Calculated properties

[HSE06+SOC] Zr₂TiO₆ (No. 136), hole-type charge carriers: thermopower S with 1e+18 carriers/cm³ at 600 K = 664 μV/K, thermopower S with 1e+19 carriers/cm³ at 600 K = 466 μV/K, thermopower S with 1e+20 carriers/cm³ at 600 K = 271 μV/K, thermopower S with 1e+21 carriers/cm³ at 600 K = 103 μV/K
[r²SCAN+rVV10] Tl₂ZrS₃ (No. 11), T = 300 K: κL,a = 0.62 W/m·K, lattice thermal conductivity κl in the b direction = 1.8 W/m·K, κL along c = 0.55 W/m·K